Simulation summary

Ga5P3Sb2 in Imm2, orthorhombic (keeping the In5P3Sb2 lattice) was studied in HSE06 hybrid DFT, where its theoretical bandgap equals 0.00 eV.